Simulation summary

Q: What does r2SCAN+rVV10 give for a free-standing (110) slab of monoclinic (P21/c) Hf0.5Zr0.5O2 with 8 cation layers (Hf and Zr in alternate planes, with 3 NH3 taken up on each face per 38 Å² cell) (remark: not checked against measurements; some molecules are loosely bound and turn easily; sensitive to the arrangement of H)?
A: The spacing between cation layers 1 and 2 (counted from the face with the higher vacuum level) is 1.439 Å, the spacing between cation layers 2 and 3 (counted from the face with the higher vacuum level) is 2.150 Å, the spacing between cation layers 3 and 4 (counted from the face with the higher vacuum level) is 1.492 Å, the spacing between cation layers 4 and 5 (counted from the face with the higher vacuum level) is 2.126 Å, the spacing between cation layers 5 and 6 (counted from the face with the higher vacuum level) is 1.491 Å and the spacing between cation layers 6 and 7 (counted from the face with the higher vacuum level) is 2.148 Å.

Q: What does r2SCAN+rVV10 give for brookite TiO2(001) (Pbca, free-standing slab, 6 cation layers) (indexed on a 9.2 × 5.4 × 5.1 Å cell, with 1 × (3 O replaced by 2 N) on each face per 50 Å² cell) (remark: not checked against measurements)?
A: The spacing between cation layers 1 and 2 (counted from the surface, mean of both faces) is 2.335 Å, the spacing between cation layers 2 and 3 (counted from the surface, mean of both faces) is 2.615 Å and the spacing between cation layers 3 and 4 (counted from the surface, mean of both faces) is 2.563 Å.

Task: estimate the r2SCAN+rVV10 result for a free-standing (0001) film of 6 cation layers cut from wurtzite (P63mc) GaN (2×2 cell, with 2 × (F⁻ added on the positive face and H⁺ added on the negative face) per 35 Å² cell) (remark: not checked against measurements).
Answer: spacing between cation layers 1 and 2 (counted from the polarization's positive face) 2.585 Å, spacing between cation layers 2 and 3 (counted from the polarization's positive face) 2.581 Å, spacing between cation layers 3 and 4 (counted from the polarization's positive face) 2.579 Å, spacing between cation layers 4 and 5 (counted from the polarization's positive face) 2.578 Å and spacing between cation layers 5 and 6 (counted from the polarization's positive face) 2.581 Å

Task: estimate the r2SCAN+rVV10 result for a free-standing (100) film of 2 cation layers cut from α-PbO2-type (Pbcn) GeO2 (indexed on a 4.3 × 5.3 × 4.8 Å cell, bare) (remark: not checked against measurements; the film left that phase as it relaxed, and what it became depends on the search).
Answer: spacing between cation layers 1 and 2 (counted from the surface, mean of both faces) 1.983 Å

Q: What does r2SCAN+rVV10 give for a free-standing (112) film of 8 cation layers cut from tetragonal (P42/nmc) HfO2 (indexed on a 3.6 × 3.6 × 5.2 Å cell, with 3 HCl taken up on each face per 36 Å² cell) (remark: not checked against measurements; it may have no barrier to the lower form; sensitive to the arrangement of H; only metastable)?
A: The spacing between cation layers 1 and 2 (counted from the face with the higher vacuum level) is 1.766 Å, the spacing between cation layers 2 and 3 (counted from the face with the higher vacuum level) is 1.791 Å, the spacing between cation layers 3 and 4 (counted from the face with the higher vacuum level) is 1.820 Å, the spacing between cation layers 4 and 5 (counted from the face with the higher vacuum level) is 1.789 Å, the spacing between cation layers 5 and 6 (counted from the face with the higher vacuum level) is 1.815 Å and the spacing between cation layers 6 and 7 (counted from the face with the higher vacuum level) is 1.839 Å.

Q: What does r2SCAN+rVV10 give for a freestanding (100)-oriented cubic fluorite CeO2 (Fm-3m) film 6 cation layers thick (with 1 × (O replaced by 2 F) on each face per 29 Å² cell) (remark: not checked against measurements)?
A: The spacing between cation layers 1 and 2 (counted from the surface, mean of both faces) is 2.715 Å, the spacing between cation layers 2 and 3 (counted from the surface, mean of both faces) is 2.718 Å and the spacing between cation layers 3 and 4 (counted from the surface, mean of both faces) is 2.714 Å.